Calculated properties

GaF3(01-12) with one added GaF3 unit, reaction Ga* + 3 F* + CH3OH(g) → GaF2(OCH3)(g) + HF(g) at the added Ga atom (originally bonded to 6 F), 2.01 nm² cell
functional: r2SCAN+rVV10
remark: this method missed its lab check on which materials etch
net reaction energy per atom removed: 3.20 eV

(10-14) MgCl2 surface, reaction Mg* + 2 Cl* + Hdmae(g) → Mg vacancy + MgCl(dmae)(g) + HCl(g) (dmae = 2-dimethylaminoethoxide) at a top Mg atom (originally bonded to 5 Cl), 1.56 nm² supercell
functional: RPBE//r2SCAN+rVV10
remark: r2SCAN+rVV10 missed its lab check on which materials etch
net reaction energy per atom removed: 2.15 eV